Crystal	Space group	Functional	Result
CuK3S2	R-3c, No. 167	HSE06 hybrid DFT	calculated band gap 3.4 eV
KGdP2O7·2H2O	P21/c, No. 14	r2SCAN meta-GGA	magnetisation 0.39 T
Hf2Co4P3	P-62m	r2SCAN meta-GGA	net spin moment (with spin-orbit coupling) 0.52 μB per formula unit
TiMgRbF6	Imma, No. 74	r2SCAN+U shifted to the HSE06 gap	refractive index at long wavelengths 1.43; electronic permittivity 2.05; refractive index at 589 nm 1.44; birefringence at long wavelengths 0.012; birefringence at 589 nm 0.011; Abbe number 74
GaV3N	Cmcm, No. 63	r2SCAN meta-GGA	volume 12 Å³/atom
Ra3PoSe2	P-3m1	HSE06 hybrid DFT	calculated least direct gap 2.48 eV; calculated band gap with spin-orbit coupling 1.66 eV; calculated least direct gap with spin-orbit coupling 1.80 eV
Co12YB6	R-3m, No. 166	r2SCAN meta-GGA	elastic constant (C11) 363 GPa; elastic constant (C12) 158 GPa; elastic constant (C13) 125 GPa; elastic constant (C33) 390 GPa; elastic constant (C44) 131 GPa; elastic constant (C14) -22.7 GPa
CoY2PbO6	P21/c, No. 14	r2SCAN+U	electrons per atom (filled shells, Co 3d) 7.2; band centre from the valence band top (filled shells, Co 3d) -2.58 eV; electrons per atom (filled shells, O 2p) 5.0; band centre from the valence band top (filled shells, O 2p) -2.71 eV
C3H2N2O3	P21/c	r2SCAN+rVV10	elastic constant (C46) 0.2 GPa
SnInRu2	Fm-3m, No. 225	r2SCAN meta-GGA	states at the Fermi level per eV per atom of its element (Ru 4d) 0.46; states at the Fermi level per eV per atom of its element (In 5s) 0.033; states at the Fermi level per eV per atom of its element (In 5p) 0.10; states at the Fermi level per eV per atom of its element (Sn 5s) 0.036; states at the Fermi level per eV per atom of its element (Sn 5p) 0.092
La3BaS4	P63/mmc, No. 194	r2SCAN+rVV10	mean Bader charge (Ba) 1.30 e; mean Bader charge (La) 1.61 e; mean Bader charge (S) -1.54 e
NpCaNa2Cl8	P2/m, No. 10	r2SCAN+rVV10	net magnetic moment 0.2 μB/atom
calcium-ferrite-type Co2CaO4	-	r2SCAN+U	distance to the next valence band 0.00 eV
Pu2CeRb3S6	C2/m, No. 12	r2SCAN+rVV10	electron mass (along b) 8.5 m_e; electron mass (along a) 13 m_e
Ir5Mg2GeB2	P4/mbm, No. 127	r2SCAN meta-GGA	colour CIELAB (L*) 73; colour CIELAB (a*) 0.00; colour CIELAB (b*) -2; colour CIELAB (C*) 2
Nb4LaNaO12	I4/mmm, No. 139	r2SCAN + spin-orbit coupling	valence spin splitting 0.00 meV; valence spin splitting coefficient α 0.00 eV Å; conduction spin splitting 0.00 meV; conduction spin splitting coefficient α 0.00 eV Å
EuMo(PO4)2	P-1	r2SCAN+U	formation energy -2.7 eV/atom
Ni5Si3	I4cm, No. 108	r2SCAN meta-GGA	resistivity times mean free path along worst axis 50.7 ×10⁻¹⁶ Ω m²
PuNpRa2O6	Fm-3m, No. 225	r2SCAN meta-GGA	mean electron effective mass 7.00 m_e
TaEuNa5P4	Cc, No. 9	r2SCAN meta-GGA	nearest neighbours (Ta–P) 2.37 Å; nearest neighbours (Na–P) 2.85 Å; nearest neighbours (Eu–P) 2.95 Å
RbAc2CoO5	P4/mbm	r2SCAN+U	calculated least direct gap 2.35 eV; calculated band gap with spin-orbit coupling 2.17 eV
Mn4MoHf	F-43m, No. 216	r2SCAN meta-GGA	field gradient Vzz (Hf) 4.78 ×10²¹ V/m²; field gradient's asymmetry (Hf) 0.56; quadrupole coupling size (Hf) 390 MHz; highest NQR line (Hf) 80.8 MHz; field gradient Vzz (Mo) -1.27 ×10²¹ V/m²; field gradient's asymmetry (Mo) 0.83
C10H12O14Y2	P-1	r2SCAN+rVV10 shifted to the HSE06 gap	refractive index at 589 nm (at 22° from a) 1.60; refractive index at 589 nm (at 17° from b) 1.64; refractive index at 589 nm (at 27° from c) 1.72
Ga2Ir4CrMg	P4/mmm, No. 123	r2SCAN meta-GGA	mean Bader charge (Mg) 1.63 e; mean Bader charge (Cr) 1.11 e; mean Bader charge (Ir) -1.08 e; mean Bader charge (Ga) 0.78 e